First-principles data

tetragonal MgBeGeSiAs₄ [I4̄, No. 82] by HSE06 -> ΔE_f -0.3 eV atom⁻¹
orthorhombic Sn₃SeS [Cmcm, No. 63] by PBEsol -> ΔE_f -0.2 eV atom⁻¹